First-principles data

Within PET-OMAD-S (machine-learned potential), HgSiN2 (I-42d) is found to have a bulk modulus K of 179 GPa.